Calculated properties

Compound, Space group, System, Functional, Remark, Result
first transition state for Si-Ge bond cleavage by F⁻ in the SiGe cluster model SiH(GeH3)(SiH3)-GeH3 in water, -, "3 further explicit waters, etchant at 1 mol/L, associative path; at this point: Si-F forms", ωB97M-V/SMD//B3LYP-D4, -, Wiberg bond order between the central Si and the leaving Ge 0.81; IAO charge on the central Si atom 0.35 e; IAO partial charge of the leaving germanium atom 0.05 e; Wiberg bond index (WBI) for the incipient Si–F bond 0.21
gas-phase ion-pair formation e⁻ + EtCHO → CH3CHCHO⁺ + H⁻ + e⁻, -, parent molecule: propanal, PBE0-D3(BJ)//ωB97X-D3(BJ), not checked against measurements, minimum energy thermochemically required for the reaction at 0 K 11.83 eV
Heusler SnNi2Sc, "Fm-3m, No. 225", r2SCAN structure, LAK + Boltzmann transport with a constant mean free path, the same calculation in r2SCAN missed its lab check, apparent carrier concentration from the magnitude of the mean Hall coefficient at 295 K 2.40 ×10²² cm⁻³; Hall-effect mobility at 295 K per nm of carrier mean free path 1.92 cm2/V·s
gas-phase reaction Rh(Me-amd)3 → Rh(Me-amd)2 + Me-amd, -, "Me-amd: N,N'-dimethylacetamidinato", r²SCAN-D4//PBE0-D3(BJ), not checked against measurements, BDE at 298 K 232.4 kJ mol⁻¹